Calculated properties

| formula | theory | Hf-F bond length in the transition state (breaking bond) [Å] | transition-state imaginary-mode wavenumber with immobile slab atoms, sign dropped [cm⁻¹] | total net Bader charge of the adsorbed species in the TS geometry [e] | ΔE_ZPE‡ for the forward reaction [eV] |
|---|---|---|---|---|---|
| the reaction HfF* → Hf* + F* on Hf/N-terminated HfN(100) | rev-vdW-DF2 | 3.51 | 92 | -0.53 | -0.01 |